First-principles data

adsorbed N2H4 on clean NiAl(110), molecular adsorbate, areal density 1.08 nm⁻² / vdW-DF2 / shortest bond from adsorbate N to surface Al: 2.13 angstrom
Ta(NMe2)5 adsorbed on bare α-Al2O3(0001), molecular adsorbate, areal density 0.73 nm⁻² / r2SCAN+rVV10 (remark: partly dissociated, with a bond stretched by over 18%; at best metastable, as a reacted form is lower in r2SCAN+rVV10) / shortest bond from adsorbate N to surface Al: 1.94 angstrom / largest Δd(Ta-N) on adsorption: 0.417 angstrom / largest Δd(C-N) on adsorption: 0.041 angstrom / largest Δd(C-H) on adsorption: 0.017 angstrom